| crystal | case | theory | remark | energy difference between the polarities (polarized up minus down) [J/m²] | voltage on the top electrode that makes both polarities equally stable (to first order) [V] |
|---|---|---|---|---|---|
| a shorted capacitor of polar (Pca21) Hf0.5Zr0.5O2 (001) between O-ended IrO2(100) electrodes | 8 cation planes thick, ordered alloy, rutile IrO2 strained to fit the film, abrupt single-domain model, polarization counted from cubic fluorite, with 1/2 O added and 1/2 H added for each outermost cation at its top interface | r2SCAN+rVV10 | not checked against measurements | -0.84 | 1.03 |